DFT-r2SCAN predicts that RbAu4In6 in P-6m2, hexagonal (at the r2SCAN equilibrium geometry) has an average Fermi velocity of 9.49 ×10⁵ m/s.
ωB97M-V//ωB97X-D3(BJ) predicts that the reaction GaCl(OH2)(g) + e⁻ → GaCl(g) + H2O⁺(g) + 2e⁻ (remark: not checked against measurements) has a 0 K thermochemical limit for the reaction of 12.77 eV.
HSE06 on r²SCAN+rVV10 geometries predicts that a free-standing (011) film of 8 cation layers cut from polar orthorhombic (Pca21) ZrO2 (polar axis c, with 2 × (OH⁻ added on the positive face and H⁺ added on the negative face) per 38 Å² cell) (remark: not checked against measurements; includes the effect of the field from its faces' net charge; rough, as the bare film leaves this phase) has a reaction energy relative to the bare film per pair of charges added to the surfaces, with uptake of H2O (negative if favorable) of -0.397 eV.
LC-ωPBE-D3(BJ)/SMD//B3LYP-D4 predicts that water-induced Si–O bond rupture in a low-κ organosilicate modeled as a Si(CH3)2F-OSiH3 cluster in aqueous solution (associative pathway in pure water, 3 extra explicit H2O) (remark: this method missed its lab check; the change with temperature is unreliable; a lower path may exist) has a decadic logarithm of the Eyring–Polanyi rate per bond in s⁻¹ at 80 °C in neat water of -4.1 and a decadic logarithm of the Eyring–Polanyi rate per bond in s⁻¹ at 160 °C in neat water of -2.7.